First-principles data

When V2P2O7 in C2/c (element: V) is calculated with harmonic phonons in HSE06 (as a correction to r2SCAN's, with PBEsol+U's Born charges), the root-mean-square displacement of V along one axis at 0 K by HSE06 is 0.0412 Å and the root-mean-square displacement of V along one axis at 298 K by HSE06 is 0.07 Å.
We ran HSE06 on AgCu3P8 in P21/c, #14 and found that its calculated least direct gap is 1.51 eV.
When In3AgLa6Te2Se12 in P3, #143 is calculated with r2SCANh, the calculated least direct gap is 2.32 eV, the density is 6.03 g/cm³ and the energy above competing phases is 68 meV/atom.
We ran r²SCAN on Y2Ca2TeSe3 in R-3m, #166 and found that its contrast of the reflectance between polarisations at 633 nm is 48 points, its mean ε2 of the transitions between bands from 800 to 2500 nm is 9.1, its mean absorption of a small sphere in water from 700 to 1350 nm is 18.9 μm² per μm³ and its mean absorption of a small sphere in water from 400 to 700 nm is 15.9 μm² per μm³.